First-principles data

formula & space group & theory & highest mode slope [cm-1/GPa] & highest mode Gruneisen parameter & least Gruneisen parameter of modes from 50 cm-1 & bulk modulus [GPa] \\
\hline
tetragonal Mg$_{2}$B$_{24}$C & P-4n2 & r²SCAN & 6.0 & 1.15 & 0.5 & 215 \\